DFT results

We ran RS-DDH on Ti2HfHg3N6 [C2/m] and found that its theoretical direct band gap is 1.720 eV. We ran HSE06+D3 on C5N4 [R3c] (at 2 GPa) and found that its theoretical direct band gap is 7.231 eV.